Calculated properties

ωB97X-D3(BJ) run on gas-phase formation of IrH4F2 and BH2F from IrH3F3 and BH3 via ligand exchange finished: interatomic distance R(B-F) of the newly created bond in the second product = 1.32 angstrom, BO_Mayer(B–F) of the new bond in product 2 = 1.21, charge on the boron centre in the second product by Hirshfeld partitioning = 0.26 e